Calculated properties

Sr8Pt2PdAu in P-1, triclinic | GAM | cell volume per atom 41.1 Å3/atom
FrLuO2 in P63/mmc, hexagonal | r²SCAN | cell volume per atom 18.5 Å3/atom
Na4AuHCl2 in P2/m, monoclinic | MACE-MPA-0 (machine-learned potential) | cell volume per atom 22.6 Å3/atom
CdZn5S4Se2 in P3m1, trigonal | GGA-PBEsol | cell volume per atom 21.1 Å3/atom